At the r2SCAN meta-GGA level, Y2CoMnO6 (space group P-6m2, No. 187) (remark: doubtful: it includes the strain energy of another functional's geometry) shows a heat of formation of -2.7 eV atom⁻¹. According to DFT (PBE), Lu2InGaSe6 (space group P-3m1) has a heat of formation of -0.9 eV atom⁻¹. According to MACE-MPA-0 (machine-learned potential), Ca5OS4 (space group I4/mmm, No. 139) has a heat of formation of -2.2 eV atom⁻¹. At the PBE+D4 level, MgCdZn3S5 (space group R3m, No. 160) shows a heat of formation of -1.0 eV atom⁻¹.